DFT results

In2MgSiN4 in I-42m, no. 121 (+0.8% equibiaxial strain in (001)) was studied in PBEsol, where its conduction-band effective mass equals 0.18 mₑ. Within PBEsol, Ba2AgSbO6 in I4/m (+2.4% uniaxial strain along [001]) (remark: doubtful) is found to have a conduction-band effective mass of 1.82 mₑ. LiCdSeH in R-3m was studied in PBEsol+D3(BJ), where its conduction-band effective mass equals 0.39 mₑ. Nb9AsO25 in P4/n, no. 85 (+3% axial strain in the [110] direction) was studied in PBEsol, where its conduction-band effective mass equals 1.03 mₑ. Within r2SCAN+D3(BJ), Nb3TeBr7 in P3m1, no. 156 (remark: doubtful) is found to have a conduction-band effective mass of 1.84 mₑ. Within r²SCAN, MgCN2 in R-3m, no. 166 (-2% axial strain in the [0001] direction) is found to have a conduction-band effective mass of 0.96 mₑ. Ga2S2Te in I4_1md, no. 109 was studied in LAK (remark: doubtful: the cell may not be fully relaxed), where its conduction-band effective mass equals 0.44 mₑ. Within r²SCAN, CsRb3P2Br10 in Pmm2 (at 0.5 GPa) (remark: doubtful) is found to have a conduction-band effective mass of 0.62 mₑ. Cu2BiSbS2F4 in Amm2 was studied in rSCAN, where its conduction-band effective mass equals 0.46 mₑ. rhombohedral NbKO3 in R3m, no. 160 (-1.5% equibiaxial strain in (11-20)) was studied in LDA, where its conduction-band effective mass equals 0.41 mₑ. Within AM05, Sn5ZrN8 in R-3m, no. 166 is found to have a conduction-band effective mass of 0.13 mₑ. C6H18N8O6Se2 in P-1 was studied in PBEsol+D3, where its conduction-band effective mass equals 2.09 mₑ. Within MS-PBEl, FeC4O4 in Ibam, no. 72 (+2% axial strain in the [100] direction) (remark: doubtful) is found to have a conduction-band effective mass of 3.83 mₑ. Within PBEsol+D3(BJ), Zn5PbS4Te2 in R3, no. 146 (remark: doubtful) is found to have a conduction-band effective mass of 0.30 mₑ. Within LDA, He in Fm-3m, no. 225 (pressure: 4.5 GPa) is found to have a conduction-band effective mass of 0.81 mₑ. In2O3 in C2/m (at 10 GPa) was studied in MS2, where its conduction-band effective mass equals 0.15 mₑ. Experiment gives In2O3 (Ia-3) at ambient pressure an electron mass of 0.3 m_e (crystalline). Within LAK, AlLiTl2H6 in Fm-3m, no. 225 is found to have a conduction-band effective mass of 0.32 mₑ. Within PBEsol, SrPbO3 in Imma is found to have a conduction-band effective mass of 0.42 mₑ. Within r2SCAN+D3(BJ), SbCl5 in P63/mmc (at 0.5 GPa) is found to have a conduction-band effective mass of 0.41 mₑ. MgBe4Te5 in I-4m2, no. 119 (at the lattice parameters of Be4CdTe5) was studied in HSE06 (remark: doubtful), where its conduction-band effective mass equals 0.36 mₑ. Within HSE06, CsRbAgAs in P21/m (on the lattice of CsRbAgSb) is found to have a conduction-band effective mass of 0.23 mₑ. Within HSE06, GaTlLi2Se4 in I-42m, no. 121 is found to have a conduction-band effective mass of 0.17 mₑ. tetragonal Lu2Ge2O7 was studied in r²SCAN, where its conduction-band effective mass equals 0.41 mₑ. Within AK13, Hf2TiS4Se2 in P3m1 is found to have a conduction-band effective mass of 0.68 mₑ. Within optB88-vdW, PbBaPCl in R3m, no. 160 is found to have a conduction-band effective mass of 0.30 mₑ. Within r²SCAN, RbPbP in P63mc is found to have a conduction-band effective mass of 0.21 mₑ. Within PBEsol, Sn2PbBaO6 in Amm2, no. 38 (-0.5% equibiaxial strain in (001)) is found to have a conduction-band effective mass of 0.30 mₑ. Within LDA, a 2D form of ScSbSe3 (under an in-plane biaxial strain of +0.8%) is found to have a conduction-band effective mass of 0.19 mₑ. Within GLLB-SC, Mo2W2SSe7 in P3m1, no. 156 is found to have a conduction-band effective mass of 0.65 mₑ. SnTiBa2O6 in P4/mmm, no. 123 (+1.8% [001]/[110] shear strain) was studied in WC, where its conduction-band effective mass equals 0.39 mₑ. Within PBEsol, HfGeN2O in Cc, no. 9 (-1% equibiaxial strain in (001)) is found to have a conduction-band effective mass of 0.62 mₑ. Within r²SCAN, AlN in Fm-3m, no. 225 (-1.5% axial strain in the [001] direction) is found to have a conduction-band effective mass of 0.40 mₑ.